DFT results

Crystal  Space group  System  Functional  Remark  Result
Sr2Cu3InSn4  C222  lanthanum at the strontium position, 1 in 6  r2SCAN+SOC  -  density of electronic states g(E) within roughly 0.4 eV on either side of the Fermi level 0.287 states/eV per atom
Sc2GaAlN4(010) slab  C2/m  4.6 Å film  r2SCAN+SOC  -  calculated smallest valence-to-conduction band gap at the same k-point 1.002 eV
LaFeIn5  P4/mmm  neutral antisite lanthanum on the indium sublattice (12-fold site), 28-atom cell  DFT (PBEsol)  not the ground state  density of electronic states g(E) within roughly 0.4 eV on either side of the Fermi level 0.767 states/eV per atom; electron spin polarization in an energy window around E_F -37.62 %; net spin magnetisation per cell 6.349 μ_B; maximum local spin moment 1.847 μ_B
Ni2Cu(001) slab  C2/c  10.1 Å film  DFT (PBEsol)  -  avg. NN distance r_NN 2.431 Å; extent of the slab's atomic coordinates along the surface normal 8.193 Å; minimum interatomic distance 2.405 Å
LaBiO2Te  P21/m  -  HSE06 hybrid DFT  -  cell volume per atom 23.1 Å^3/atom
La4Ge3  I-43d  neutral germanium monovacancy, 28-atom cell  HSE06 hybrid DFT  doubtful  density of electronic states g(E) within roughly 0.4 eV on either side of the Fermi level 0.587 states/eV per atom
MgZrPdCu  F-43m  -  EAM (force field)  -  compression modulus 114 GPa
Ba2LaRuO6  P-1  radium at the lanthanum position, 1 in 4  DFT (PBEsol)  not the ground state  cell length a 5.951 Å; lattice parameter b 5.978 Å; length of lattice vector c 6.093 Å; mean dopant–neighbour distance over the 6 closest atoms 2.538 Å; volumetric strain based on volume per atom 1.990 %
RhPt2Pd8  C2/m  (001) surface, 5.9 Å film  r2SCAN meta-GGA  -  WF 5.05 eV
Co2RhPd12  C2/m  -  DFT (PBEsol)  doubtful: it relaxed to a cell whose proportions differ from the given one's by over 8%  calculated E_gap 0.00 eV
Sn3Ge4  C2/m  -  r2SCAN meta-GGA  -  cell length a 14.21 Å; lattice parameter b 4.288 Å; length of lattice vector c 12.88 Å; crystal density 5.501 g/cc; avg. NN distance r_NN 2.576 Å; conventional-cell β 95.85 deg
ZrTi5C6  P-3m1  neutral titanium monovacancy (site 2 of 3), 48-atom cell, from the pure elements  DFT-LDA  doubtful: it includes the strain energy of another functional's geometry  formation energy E_f 9.80 eV
Mg14NiSn  Amm2  neutral Sn interstitial, 32-atom cell  SCAN+rVV10  -  density of electronic states g(E) within roughly 0.4 eV on either side of the Fermi level 0.387 states/eV per atom
MgCdSTe  Pmm2  -  r2SCAN+D3(BJ)-ATM  -  calculated max. energy gap near E_F 1.585 eV; calculated E_LUMO − E_HOMO 1.585 eV
NiAs-type cobalt monoantimonide  -  bismuth at the antimony position, 1 in 16  DFT (PBEsol)  -  density of electronic states g(E) within roughly 0.4 eV on either side of the Fermi level 0.723 states/eV per atom
Tl5F3Br2(010) slab  C2/m  4.3 Å film  HSE03+SOC  -  calculated E_gap 3.78 eV